Computed values

Crystal	Case	Functional	Remark	Result
the gas-phase reaction Zn(C2H5)I → ZnHI + C2H4	-	rev-vdW-DF2//PBE0-D3(BJ)	not checked against measurements	reaction enthalpy at 298 K 103.5 kJ/mol
the gas-phase reaction SiCl3(NEt2) → SiCl3(NHEt) + C2H4	-	PBE0-D3(BJ)	not checked against measurements	reaction enthalpy at 298 K 87.8 kJ/mol; reaction entropy at 298 K and 1 bar 172 J/(mol K)
gas-phase reaction AlH2(CH3O) → AlH2 + CH3O	-	r²SCAN-D4//PBE0-D3(BJ)	not checked against measurements	reaction enthalpy at 298 K 452.5 kJ/mol
gas-phase reaction BH2OH → BH2O + H	-	ωB97M-V//PBE0-D3(BJ)	not checked against measurements	reaction enthalpy at 298 K 415.7 kJ/mol
gas-phase reaction cyclo[C(CCH)CHCHCHCHCH] → cyclo[C(CCH)CHCCHCHCH] + H	-	rev-vdW-DF2//PBE0-D3(BJ)	-	reaction enthalpy at 298 K 465.2 kJ/mol
addition reaction OsO4 + CH4 → OsO2(CH3O)(OH) in the gas phase	-	ωB97M-V//ωB97X-D3(BJ)	not checked against measurements	reaction enthalpy at 298 K -74.2 kJ/mol; Gibbs energy of reaction at 100 °C and 1 bar -32.4 kJ/mol; Gibbs energy of reaction at 200 °C and 1 bar -21.0 kJ/mol; Gibbs energy of reaction at 300 °C and 1 bar -9.7 kJ/mol; Gibbs energy of reaction at 400 °C and 1 bar 1.4 kJ/mol
Ru(CO)3 + H2 → RuH2(CO)3 (gas phase, oxidative addition)	-	CCSD(T)//ωB97X-D3(BJ)	the same calculation in ωB97M-V missed its lab check on transition metals' reaction enthalpies	reaction enthalpy at 298 K -120.7 kJ/mol
gas-phase reaction Ge(hmds)2 + HF → GeF(hmds) + SiMe3(NHSiMe3)	hmds: bis(trimethylsilyl)amido	r²SCAN-D4//PBE0-D3(BJ)	not checked against measurements	reaction enthalpy at 298 K -93.8 kJ/mol
gas-phase reaction Ga(OEt) → GaH + MeCHO	-	ωB97M(2)//PBE0-D3(BJ)	not checked against measurements	reaction enthalpy at 298 K 195.8 kJ/mol
oxygen-transfer redox reaction RuO4(g) + CO(g) → RuO3(g) + CO2(g)	-	r²SCAN-D4//ωB97X-D3(BJ)	the same calculation in ωB97M-V missed its lab check on transition metals' reaction enthalpies	reaction enthalpy at 298 K -123.4 kJ/mol
homogeneous gas-phase silylation step NiCl2 + SiH4 → Ni(SiH3)Cl + HCl	-	PBE0-D3(BJ)//ωB97X-D3(BJ)	not checked against measurements	reaction enthalpy at 298 K 114.5 kJ/mol
gas-phase reaction Al(EtCp) → AlH + cyclo[C(CHCH3)CHCHCHCH]	-	RPBE//PBE0-D3(BJ)	not checked against measurements	reaction enthalpy at 298 K 248.2 kJ/mol
the gas-phase reaction Rh(allyl)(cod) + NH3 → Rh(NH2)(cod) + propene	cod: 1,5-cyclooctadiene	CCSD(T)//PBE0-D3(BJ)	not checked against measurements	reaction enthalpy at 298 K 111.3 kJ/mol
gas-phase reaction AlH(CH3)Cl → AlHCl + CH3	-	ωB97M(2)//PBE0-D3(BJ)	not checked against measurements	reaction enthalpy at 298 K 351.9 kJ/mol
homogeneous gas-phase silylation step SiCl(CH3)3 + Si2H6 → CH3SiCl(CH3)SiH3 + SiH3CH3	-	ωB97M-V//ωB97X-D3(BJ)	not checked against measurements	reaction enthalpy at 298 K 15.8 kJ/mol; Gibbs energy of reaction at 100 °C and 1 bar 10.8 kJ/mol; Gibbs energy of reaction at 200 °C and 1 bar 9.8 kJ/mol; Gibbs energy of reaction at 300 °C and 1 bar 9.0 kJ/mol; Gibbs energy of reaction at 400 °C and 1 bar 8.2 kJ/mol
the gas-phase reaction SnMe3(OEt) → SnHMe3 + MeCHO	-	ωB97M-V//PBE0-D3(BJ)	not checked against measurements	reaction enthalpy at 298 K 92.8 kJ/mol; Gibbs energy of reaction at 298 K and 1 bar 46 kJ/mol; Gibbs energy of reaction at 500 K and 1 bar 11 kJ/mol; Gibbs energy of reaction at 700 K and 1 bar -24 kJ/mol
gas-phase reaction SiMe3(OMe) + HF → SiMe2F(OMe) + CH4	-	ωB97M-V//PBE0-D3(BJ)	-	reaction enthalpy at 298 K -160.2 kJ/mol; Gibbs energy of reaction at 298 K and 1 bar -161 kJ/mol; Gibbs energy of reaction at 500 K and 1 bar -160 kJ/mol; Gibbs energy of reaction at 700 K and 1 bar -159 kJ/mol
gas-phase reaction SnMe3(NiPr2) → SnHMe3 + iPrN=CMe2	-	ωB97M(2)//PBE0-D3(BJ)	not checked against measurements	reaction enthalpy at 298 K 65.4 kJ/mol
gas-phase reaction Ni(PF3)4 → Ni(PF3)3 + PF3	-	rev-vdW-DF2//PBE0-D3(BJ)	the same calculation in ωB97M-V missed its lab check	reaction enthalpy at 298 K 135.3 kJ/mol
gas-phase reaction TeMe2 + H2O → TeMe(OH) + CH4	-	r²SCAN-D4//PBE0-D3(BJ)	not checked against measurements	reaction enthalpy at 298 K 8.3 kJ/mol
gas-phase reaction TiCl3(NEtMe) → TiHCl3 + MeN=CHMe	-	r²SCAN-D4//PBE0-D3(BJ)	not checked against measurements	reaction enthalpy at 298 K 226.8 kJ/mol
the gas-phase ligand exchange MoO2I2 + SiH(CH3)3 → MoH(O)2I + SiI(CH3)3	-	PBE0-D3(BJ)//ωB97X-D3(BJ)	not checked against measurements	reaction enthalpy at 298 K 35.0 kJ/mol
gas-phase reaction Hf(NEt2)4 → HfH(NEt2)3 + EtN=CHMe	-	PBE0-D3(BJ)	not checked against measurements	reaction enthalpy at 298 K 169.8 kJ/mol; reaction entropy at 298 K and 1 bar 194 J/(mol K)
the gas-phase abstraction VCl4 + SiH3 → VCl3 + SiH3Cl	-	ωB97M-V//ωB97X-D3(BJ)	this method missed its lab check on transition metals' reaction enthalpies	reaction enthalpy at 298 K -193.5 kJ/mol; Gibbs energy of reaction at 100 °C and 1 bar -196.5 kJ/mol; Gibbs energy of reaction at 200 °C and 1 bar -197.0 kJ/mol; Gibbs energy of reaction at 300 °C and 1 bar -197.5 kJ/mol; Gibbs energy of reaction at 400 °C and 1 bar -197.9 kJ/mol
gas-phase reaction CoCp2 + SiH(NH2)3 → CoHCp + Si(NH2)3(cyclo[CHCHCHCHCH])	second reactant: a molecular model of a hydride on nitride; surface modeled: silicon nitride	PBE0-D3(BJ)//ωB97X-D3(BJ)	not checked against measurements	reaction enthalpy at 298 K 130.1 kJ/mol
gas-phase reaction Hf(NMe2)3(StBu) → Hf(NMe2)3(SH) + Me2C=CH2	-	CCSD(T)//PBE0-D3(BJ)	not checked against measurements	reaction enthalpy at 298 K 64.3 kJ/mol
gas-phase reaction between SiH(CH3)3 and OH yielding SiH(CH2)(CH3)2 and H2O by abstraction	-	PW6B95-D3(BJ)//ωB97X-D3(BJ)	-	reaction enthalpy at 298 K -64.9 kJ/mol
gas-phase reaction CH2NCCH → CH2N + CHC	-	PBE0-D3(BJ)	not checked against measurements	reaction enthalpy at 298 K 459.9 kJ/mol; reaction entropy at 298 K and 1 bar 161 J/(mol K)
vapor-phase conversion of SiHCl3 and AlI3 into SiHCl2I and AlClI2 by exchange of ligands	-	CCSD(T)//ωB97X-D3(BJ)	not checked against measurements	reaction enthalpy at 298 K 10.0 kJ/mol
gas-phase reaction between Ta(CH3)3Cl2 and SiH3 yielding Ta(CH3)3Cl and SiH3Cl by abstraction	-	PBE0-D3(BJ)//ωB97X-D3(BJ)	the same calculation in ωB97M-V missed its lab check on transition metals' reaction enthalpies; strong spin-orbit coupling is left out	reaction enthalpy at 298 K -26.9 kJ/mol
the gas-phase reaction Pb(NEt2)4 → Pb(NHEt)(NEt2)3 + C2H4	-	ωB97M-V//PBE0-D3(BJ)	not checked against measurements	reaction enthalpy at 298 K 78.3 kJ/mol; Gibbs energy of reaction at 298 K and 1 bar 25 kJ/mol; Gibbs energy of reaction at 500 K and 1 bar -11 kJ/mol; Gibbs energy of reaction at 700 K and 1 bar -46 kJ/mol
gas-phase reaction SnH3(NEtMe) → SnH4 + MeN=CHMe	-	PBE0-D3(BJ)	not checked against measurements	reaction enthalpy at 298 K 64.2 kJ/mol; reaction entropy at 298 K and 1 bar 141 J/(mol K)